- ZnBeGe2N4 (space group I-4), interstitial P: r2SCAN meta-GGA (remark: with one N atom pushed out of its site, with the framework broken) binding energy (BE) of one additional P atom -6.64 eV
- CuMgO2 (space group Cmme): r2SCAN+rVV10 formation energy per atom -1.9 eV atom⁻¹
- GeSiS4 (space group P21/c): r2SCAN+rVV10 formation energy per atom -0.6 eV atom⁻¹
- wurtzite BeO (space group P63mc): HSE06 hybrid DFT theoretical energy gap 9.6 eV [experimental value: band gap = 10.6 eV]